DFT results

crystal & system & theory & remark & length of the breaking N-Si bond in the transition state [Å] & absolute value of the transition-state imaginary frequency, frozen slab [cm^-1] & net atomic Bader charges summed over the adsorbate in the transition state [e] & zero-point energy contribution to the forward activation barrier [eV] \\
\hline
bond-breaking step SiF$_{3}$N(CH$_{3}$)$_{2}$* → N(CH$_{3}$)$_{2}$* + SiF$_{3}$* on C54-TiSi$_{2}$(131) (a < b < c) terminated in Si/Ti & - & rev-vdW-DF2 & DFT didn't follow the whole path & 1.85 & 61 & -0.38 & -0.04 \\
reaction SiH3N(CH3)2* → N(CH3)2* + SiH3* on Si-terminated tetragonal MoSi2(112) precovered with 4.0 N(CH3)2 per nm² & 1.24 nm² cell & rev-vdW-DF2 & the surface itself rearranges; DFT didn't follow the whole path & 1.99 & 101 & -0.61 & -0.03 \\